Simulation summary

According to HSE06, Va_Mo^× (next to 7 Ta and 1 W) in orthorhombic Mo6WTa5 in Immm (24 atoms per supercell, pure elements as reference) (remark: doubtful: it includes the strain energy of another functional's geometry) has a formation energy of 4.0 eV. At the MACE-MPA-0 (machine-learned potential) level, the cubic Y2C (001) surface in Fd-3m (5.1 Å thick layer) shows a surface energy of 0.9 J/m². At the PET-MAD-S 1.6+D3(BJ) (machine-learned potential) level, monoclinic Bi4STe2Se3 in Cm shows a volume of 30 Å³ per atom. At the LDA level, hexagonal Al6ZrSc2 in P6/mmm shows a density of states within about 0.4 eV of the Fermi level of 0.385 states/eV per atom.